Relaxed structures from a DFT study of the reaction TaF5* → TaF4* + F* on Si-terminated TaSi2(10-12) precovered with 3.9 N(CH3)2 per nm²

They can include metastable forms and reference structures, such as a clean host or a free molecule. Learned potentials proposed many of the starting structures, and made any amorphous part.

A slab (C12H36N6Si60Ta27), relaxed in rev-vdW-DF2 with the first 45 atoms held:
141
Lattice="14.3049 0 0 -4.6427 10.6756 0 0 0 25" pbc="T T F"
Si 10.787 1.638 6
Si 6.519 2.264 6.038
Si -0.298 5.197 6
Si 9.74 5.822 6.038
Si 2.923 8.755 6
Si -1.344 9.381 6.038
Si 13.721 0.529 6.488
Si 2.636 4.087 6.488
Si 5.857 7.646 6.488
Ta 8.317 0.564 6.88
Si 4.068 1.101 6.86
Ta 11.538 4.123 6.88
Si 7.289 4.66 6.86
Ta 0.454 7.681 6.88
Si 10.509 8.218 6.86
Ta 0.257 3.004 7.31
Ta 3.478 6.563 7.31
Ta 6.698 10.121 7.31
Ta 1.67 0.107 7.74
Ta 4.891 3.665 7.74
Ta 8.112 7.224 7.74
Si 9.069 3.049 7.759
Si -2.015 6.607 7.759
Si 1.205 10.166 7.759
Si 12.182 1.921 8.132
Si 1.098 5.48 8.132
Si 4.319 9.038 8.132
Si 6.761 2.045 8.581
Si 2.493 2.671 8.62
Si 9.981 5.604 8.581
Si 5.714 6.229 8.62
Si -1.103 9.162 8.581
Si 8.935 9.788 8.62
Si 9.695 0.936 9.069
Si -1.389 4.494 9.069
Si 1.831 8.053 9.069
Si 0.042 1.508 9.442
Si 3.263 5.067 9.442
Si 6.483 8.625 9.442
Ta 4.291 0.971 9.461
Ta 7.512 4.53 9.461
Ta 10.733 8.088 9.461
Ta 10.536 3.411 9.891
Ta -0.548 6.97 9.891
Ta 2.672 10.528 9.891
Ta 11.961 0.521 10.306
Si 5.054 3.449 10.321
Ta 0.862 4.075 10.277
Ta 4.103 7.637 10.294
Si -2.818 10.555 10.306
Si 8.291 7.009 10.351
Si 8.155 2.332 10.701
Si 11.397 5.885 10.697
Si 0.309 9.438 10.678
Si 12.791 3.139 11.143
Si 2.71 2.472 11.206
Si 1.71 6.653 11.161
Si 4.896 10.198 11.17
Si 5.891 6.002 11.297
Si 9.129 9.544 11.289
Si 5.677 1.377 11.74
Si 8.85 4.938 11.766
Si -2.24 8.486 11.764
Ta 0.292 1.428 11.996
Ta 3.477 4.972 12.018
Ta 6.676 8.528 12.002
Si 10.408 1.884 12.106
Si -0.644 5.421 12.145
Si 2.49 9.031 12.174
Ta 3.302 0.259 12.377
Ta 6.556 3.788 12.427
Ta 9.785 7.333 12.499
Ta 0.062 7.975 12.76
Si 12.095 0.22 12.905
Ta 7.949 0.837 12.878
Si 1.153 3.855 12.878
Ta 11.128 4.439 12.851
Si 4.255 7.489 12.909
Si 4.071 2.684 13.205
Si 7.355 6.357 13.241
Si -3.694 9.936 13.21
Si 12.737 2.429 13.454
Si 8.915 3.152 13.49
Si -2.114 6.748 13.511
Si 0.87 10.326 13.524
Si 1.713 6.211 13.797
Si 5.056 9.809 13.826
N 6.807 5.165 14.563
N 10.069 8.851 14.591
H 4.705 5.513 14.654
H 7.96 9.136 14.68
N 6.627 0.276 14.833
N 12.178 3.487 14.817
H -0.459 4.807 14.946
H 5.966 2.274 15.01
H 10.648 2.09 15.224
H 8.858 5.103 15.175
H -2.178 8.67 15.175
H 2.6 8.94 15.202
H 2.871 3.984 15.335
C 5.521 5.15 15.287
H 6.055 7.571 15.339
C 8.83 9.111 15.342
N 1.831 5.811 15.51
N 5.413 9.542 15.536
H 5.287 4.119 15.591
C -1.185 4.308 15.597
C 7.852 5.008 15.604
C -3.18 8.702 15.622
C 6.222 1.427 15.656
C 11.289 2.794 15.764
C 2.257 9.825 15.755
H 8.891 10.069 15.897
H 0.618 7.451 16.006
H 9.469 0.795 16.139
H 7.762 4.022 16.094
C 2.424 4.63 16.105
C 5.727 8.264 16.122
H 8.689 8.296 16.072
H -1.753 5.073 16.153
H 5.574 5.761 16.202
H -3.343 7.772 16.193
H 5.347 1.177 16.287
H 7.063 1.72 16.308
H 10.653 3.528 16.288
H -0.638 3.675 16.319
H -3.219 9.562 16.317
H 1.331 9.568 16.299
H 7.724 5.794 16.373
H 11.888 2.243 16.513
C 1.197 6.66 16.504
H 3.015 10.117 16.489
C 5.328 10.579 16.542
H 1.662 4.035 16.645
H 4.846 7.826 16.64
H 3.208 4.9 16.84
H 10.976 0.192 16.91
H 6.54 8.35 16.869
H 0.504 6.071 17.138
H 1.943 7.127 17.179
H 4.756 10.232 17.425
